r²SCAN gives Ti2PdCu (P4/mmm, No. 123) (remark: without LO-TO splitting) a highest Γ-point phonon frequency of 280 cm^-1. r²SCAN+D3(BJ) predicts that HfZrTiTeSe5 (P1, No. 1) (cell parameters taken from HfZrTiTeS5) (remark: without LO-TO splitting) has a highest Γ-point phonon frequency of 274 cm^-1.